Simulation summary

When an O atom (bonded to 3 In and 1 Zn at 2.02 to 2.31 Å) in amorphous InGaZnO_x (In/Ga/Zn molar ratio 2/1/2) (pristine, quenched model 6) is calculated with r²SCAN with semicore states (remark: such values missed their lab check; a learned potential made the glass), the C_Q(¹⁷O) is -2.43 MHz.
When the aqueous conversion of [Ca(C2H7O7P2)(H2O)5]⁺ (distorted pentagonal bipyramidal, singlet, ligand bound by 2 phosphoryl O, protonated at alcohol O and phosphoryl O ×3) to [Ca(C2H7O7P2)(H2O)4]⁺ (octahedral, singlet, ligand bound by 2 phosphoryl O, protonated at alcohol O and phosphoryl O ×3) (balanced by liquid water; ligand, in any protonation state: 1-hydroxyethane-1,1-diphosphonate) is calculated with PBE0-D3(BJ)/SMD//B3LYP-D4 with no outer waters (remark: not checked against measurements), the standard free energy change ΔG° at 25 °C is 3.1 kJ mol⁻¹.
We ran r2SCAN on an O atom (bonded to 2 Ga and 1 Zn; 2.69 Å from the defect) at an O vacancy (charge +2; the missing O was bonded to 2 Ga and 1 Zn; nearest metals Ga at 1.9 Å, Zn at 2.0 Å, Ga at 2.7 Å, Ga at 3.3 Å and Zn at 3.4 Å) in amorphous gallium zinc oxide with an atomic Ga:Zn ratio of 1:1 (remark: not checked against measurements; a learned potential made the glass; without the cell's charged background, about 0.2 eV higher per unit of positive charge; with the core hole its sign may differ) and found that its O 1s XPS binding energy shift (initial-state approximation) referenced to the mean of all O sites in the defect-free film is -0.04 eV and its ΔEB(O 1s, initial state) with respect to the same site in the defect-free cell is 0.43 eV.
We ran HSE06 on N on O's site next to Ta on Hf's site in monoclinic HfO2 in P21/c (charge +1, spin 1/2, on the O site with 3 Hf at a mean 2.08 Å, about C1 symmetry, nucleus: Hf with 6 O at 2.05 to 2.24 Å and 1 N at 2.16 Å, 2.16 Å from the atom with the most spin) (remark: hardly checked against measurements for such a metal; this charge is never the stable one; the isotropic part lacks core polarization) and found that its ¹⁷⁷Hf principal hyperfine coupling constant (smallest in magnitude) is -16.9 MHz, its intermediate-magnitude principal value of the ¹⁷⁷Hf hyperfine tensor is -19.9 MHz and its hafnium-177 hyperfine interaction tensor eigenvalue farthest from zero is -21.4 MHz.
We ran ωB97X-D3(BJ) on the gas-phase oxidative addition of HBr to Ru(C6H6) to form RuH(C6H6)Br and found that its Br···H distance for the cleaved bond in the product is 2.81 angstrom, its Br–H Mayer bond order in the product (broken bond) is 0.02, its length of the new ruthenium–bromine bond in the reaction product is 2.40 angstrom, its Mayer bond order (MBO) of the newly formed Ru–Br bond in the product is 0.92, its length of the new ruthenium–hydrogen bond in the reaction product is 1.60 angstrom and its Mayer bond order (MBO) of the newly formed Ru–H bond in the product is 0.92.
We ran r2SCAN on diffusion of the pair of substitutional As and a vacancy on Si sites along the (011) twin boundary in MnP-type NiSi (remark: not checked against measurements) and found that its point-defect segregation energy from bulk NiSi (negative if exothermic) is -0.25 eV.
We ran rev-vdW-DF2//r²SCAN+rVV10 on the ligand transfer F* + SiH4 → H* + SiH3F, which hands H to a top Li atom (originally bonded to 5 F) on LiF surface with (100) orientation (surface area of 1.18 nm² per cell) (remark: not checked against measurements) and found that its adsorption energy before reaction (negative if bound) is -0.17 eV and its energy of the separated products relative to the separated reactants, in the most stable surface configuration found is 1.46 eV.
When the etch step (*Si)2(*SiH)Si(OH) + HBr(g) → (*Si)2SiBr(OH) + *SiH2 (HBr breaking the Si-Si dimer bond) on Si(100)-(2×1) with one OH and one H on each dimer, all OH on the same side of the dimer row (surface area of 1.18 nm² per cell) is calculated with RPBE//r²SCAN+rVV10 (remark: not checked against measurements; the surface is metastable, as it has a lower form), the ΔE from the separated reactants to the product is -0.24 eV.
We ran r²SCAN-D4//rev-vdW-DF2 on the sublimation 1/2 Ga2(C9H14N2)2(Me)2(s) → GaC10H17N2(g) (C9H14N2 has SMILES CC(C)(C)[N-]Cc1ccc[n-]1) (molecular solid, space group: C2/c, formula units per primitive cell: 4, packing: hypothetical, from the Al analog) (remark: the same calculation in rev-vdW-DF2 missed its lab check on differences between like compounds) and found that its sublimation energy excluding zero-point and thermal contributions is 169.9 kJ mol⁻¹ and its approximate solid-to-gas enthalpy change at 298 K (static energy change − 2RT) is 164.9 kJ mol⁻¹.
When a Hg_Si center in low quartz (silica) (charge -1, spin 1/2, about C2 symmetry, nucleus: Hg with 4 O at 1.98 to 2.20 Å, part of the defect and with the most spin) is calculated with HSE06, the integrated spin magnetization in the atom's Voronoi volume is 0.233 electrons, the integrated p spin density inside the atomic PAW sphere is 0.005 electrons and the d-projected spin magnetization within the atom's PAW sphere is 0.205 electrons.
We ran r²SCAN+rVV10 on a Ni_i center in Ge4SeS3 in P-1 (ordered alloy) (remark: this charge state isn't settled) and found that its Q_Bader(Ni), q = +2 is 0.47 e.
When F on O's site in amorphous In-Ga-Zn oxide (In:Ga:Zn = 4:2:3) (at an O site originally bonded to In at 2.05 Å, In at 2.10 Å, In at 2.11 Å) is calculated with HSE06 (remark: a learned potential made the glass; not checked against measurements; one site in one model), the Fermi level, counted upwards from the conduction band minimum, at which the ion takes two electrons and parts into a neutral O vacancy and a distant ion (charge +1) is 0.52 eV.
When the SiCl4* → SiCl3* + Cl* elementary reaction on Si-terminated IrSi ((011) facet, axes b < a < c) with an F precoverage of 5.1 per nm² (in-plane cell area 1.57 nm²) is calculated with rev-vdW-DF2 (remark: this method missed its lab check on clean surfaces' barriers; the barrier may be too high, as the path starts above the reactants' lowest state; the surface itself rearranges; the layer rearranges into a higher form than its reference, and a lower one may exist), the forward activation barrier from the adsorbed reactant is 1.99 eV, the energy of the activated complex relative to the reactant in the gas phase is 1.53 eV and the transition-state energy relative to that on the clean surface, both referenced to the gas phase is 1.18 eV.
We ran HSE06//r²SCAN+rVV10 on the removal of one surface atom as SnBr4(g) on initially bare rutile SnO2(110), after adsorbing 3.1 HBr per nm² (1.29 nm² cell) (remark: not checked against measurements; an upper bound; sensitive to the slab's thickness) and found that its E_rem, lowest value among the sites found, any ligands sourced from the surface is 6.08 eV.
We ran HISS on N on O's site near the interface of amorphous Al2O3 on amorphous InGa3Zn2O8 (1.1 Å into the amorphous InGa3Zn2O8 from interface 1, at a site bonded to 2 Ga + 1 In) (remark: one site in one model; includes a wider rearrangement of the stack; not converged with the cell's size; an unsure charge correction; its depth differs with its charge; the same calculation in HSE06 missed its lab check) and found that its spacing of the (q/q−1) and (q+1/q) charge transition levels, U_eff = ε(q/q−1) − ε(q+1/q), at q = +4 is 0.27 eV and its spacing of the (q/q−1) and (q+1/q) charge transition levels, U_eff = ε(q/q−1) − ε(q+1/q), at q = +3 is 0.58 eV.
When a free-standing 1.7 nm thick (110) film of AuAl2 in Fm-3m (8 atomic layers) is calculated with PBEsol on rescaled r²SCAN geometries, the electronic density of states at the Fermi energy, N(EF) is 0.344 states/(eV atom).